Q: What does DFT (PBEsol) give for AlGa₂In₂As₅(100) [#44] (film 6.2 angstroms in thickness)?
A: The mean nearest-neighbour distance is 2.502 Å, the film thickness (nucleus to nucleus) is 4.731 Å and the minimum interatomic distance is 2.454 Å.

Task: estimate the DFT (PBE) result for the (110) surface of β-LiAl [Fd-3m] (11.2 Å film).
Answer: mean nearest-neighbour distance 2.722 Å, film thickness (nucleus to nucleus) 9.342 Å and minimum interatomic distance 2.662 Å

Task: estimate the r2SCAN meta-GGA result for the (100) surface of OsS2 [Pnnm] (13.5 Å film).
Answer: mean nearest-neighbour distance 2.261 Å, film thickness (nucleus to nucleus) 13.12 Å and minimum interatomic distance 2.139 Å

Q: What does DFT-LDA give for BeGeAs₂(112̄0) [#160] (film 5.7 angstroms in thickness)?
A: The mean nearest-neighbour distance is 2.255 Å, the film thickness (nucleus to nucleus) is 4.240 Å and the minimum interatomic distance is 2.165 Å.

Task: estimate the DFT (PBEsol) result for MgCdO₂(101̄0) [#166] (film 4.5 angstroms in thickness).
Answer: mean nearest-neighbour distance 2.007 Å, film thickness (nucleus to nucleus) 4.639 Å and minimum interatomic distance 1.853 Å

Task: estimate the DFT (PBEsol) result for GaIn₂PAs₂(112̄0) [#156] (film 8.3 angstroms in thickness).
Answer: mean nearest-neighbour distance 2.488 Å, film thickness (nucleus to nucleus) 7.053 Å and minimum interatomic distance 2.434 Å

Q: What does PBE+D3(BJ) give for a nanosheet of Mo₆Li₂P₃Cl₃ [#6] (number of layers: 1)?
A: The mean nearest-neighbour distance is 2.509 Å, the thickness between the outermost atoms is 5.859 Å, the lattice constant a is 4.379 Å and the b-axis lattice constant is 8.442 Å.

Q: What does DFT (PBEsol) give for NiCoFe(112̄0) [#156] (film 6.1 angstroms in thickness)?
A: The mean nearest-neighbour distance is 2.365 Å, the film thickness (nucleus to nucleus) is 4.929 Å and the minimum interatomic distance is 2.308 Å.

Q: What does PBE+D3(BJ) give for a nanosheet of MoSTe [#160] (2 ML)?
A: The mean nearest-neighbour distance is 2.518 Å, the thickness between the outermost atoms is 9.882 Å and the mean interlayer distance is 6.493 Å.

Q: What does DFT (PBE) give for Al₂In₃P₅(112̄0) [#160] (film 6.1 angstroms in thickness)?
A: The mean nearest-neighbour distance is 2.454 Å, the film thickness (nucleus to nucleus) is 4.739 Å and the minimum interatomic distance is 2.329 Å.

Q: What does DFT (PBEsol) give for Al₃Zn₂(001) [#12] (film 11.9 angstroms in thickness)?
A: The mean nearest-neighbour distance is 2.737 Å, the film thickness (nucleus to nucleus) is 10.73 Å and the minimum interatomic distance is 2.730 Å.

Q: What does DFT (PBEsol) give for In₅P₃As₂(112̄0) [#160] (film 6.3 angstroms in thickness)?
A: The mean nearest-neighbour distance is 2.550 Å, the film thickness (nucleus to nucleus) is 4.849 Å and the minimum interatomic distance is 2.511 Å.

Task: estimate the PBE+D3(BJ) result for a nanosheet of MoSSe [#8] (5 ML).
Answer: mean nearest-neighbour distance 2.440 Å, thickness between the outermost atoms 28.39 Å and mean interlayer distance 6.250 Å

Q: What does DFT (PBEsol) give for NbInSi₂(112̄0) [#160] (film 3.4 angstroms in thickness)?
A: The mean nearest-neighbour distance is 2.561 Å, the film thickness (nucleus to nucleus) is 2.566 Å and the minimum interatomic distance is 2.435 Å.

Task: estimate the DFT-LDA result for GaFe₂PrSb(100) [#107] (film 4.1 angstroms in thickness) (remark: doubtful).
Answer: mean nearest-neighbour distance 2.403 Å, film thickness (nucleus to nucleus) 3.554 Å and minimum interatomic distance 2.287 Å

Q: What does DFT (PBEsol) give for Zn₄MgS₅(100) [#82] (film 4.3 angstroms in thickness)?
A: The mean nearest-neighbour distance is 2.223 Å, the film thickness (nucleus to nucleus) is 3.576 Å and the minimum interatomic distance is 2.164 Å.